Calculated properties

With r2SCAN meta-GGA, we obtain for WCu2Co (R-3m) a magnetic moment of 0.44 Bohr magnetons per atom.